Calculated properties

With DD-r2SCAN, we obtain for a pair made of calcium on the gallium site and fluorine on the nitrogen site (Ca_Ga–F_N) in wurtzite GaN (global-minimum configuration found for each charge state) (remark: not checked against measurements) a minimum principal component of the elastic dipole tensor, charge state -1, Fermi level at the valence band maximum (positive for expansion) of 11.3 eV, a second-largest principal value of the elastic dipole tensor Pij at q = -1 with the Fermi level at the valence band edge (positive sign for expansion) of 17.7 eV and a maximum eigenvalue of the elastic dipole tensor Pij for q = -1 and EF = E_VBM (positive = expansive) of 25.8 eV.

With PBEsol, we obtain for a pair made of copper on the zinc site and a vacant zinc site (Cu_Zn–Va_Zn) in zincblende ZnS (space group F4̄3m) (in the energetically most favorable arrangement on its migration route) (remark: the pair may not be bound; not checked against measurements) a minimum principal component of the elastic dipole tensor, charge state -3, Fermi level at the valence band maximum (positive for expansion) of -7.0 eV, a second-largest principal value of the elastic dipole tensor Pij at q = -3 with the Fermi level at the valence band edge (positive sign for expansion) of -6.7 eV and a maximum eigenvalue of the elastic dipole tensor Pij for q = -3 and EF = E_VBM (positive = expansive) of -6.6 eV.